DFT results

monoclinic Cd3ZnS3Te [Pm, monoclinic] was studied in MN15-L, where its conduction-band effective mass equals 0.16 m_0.
tetragonal Zr5GeTa2C2 [I4/mmm, tetragonal] was studied in PET-MAD-S 1.6 (machine-learned potential), where its E_form equals -0.07 eV/atom.